Calculated properties

ωB97X-D3(BJ) gives gaseous HfCpCl3 a molecular dipole moment of 4.32 D.
r2SCAN predicts that a Si dangling bond (backed by two N and one O) with P in place of the Si near the interface of SiO2 on Si3N4 (0.7 Å into the a-Si3N4 from interface 2) (remark: one site in one model; not checked against measurements) has a passivation reaction energy (negative if exothermic) exchanging atoms with black P and Si (Fermi level at mid-gap of amorphous Si3N4) of 0.48 eV.